Calculated properties

argutite (germanium oxide), point defect Y_Ge, charge 0, spin 1/2, about Cs symmetry, nucleus: Ge with 6 O at 1.88 to 1.91 Å, 4.28 Å from the atom with the most spin, mean of 2 alike by DD-PBE0 on HSE06 geometries → nuclear quadrupole coupling constant C_Q of ⁷³Ge 16.3 MHz, site spin magnetisation (Voronoi-cell integration) 0.000 electrons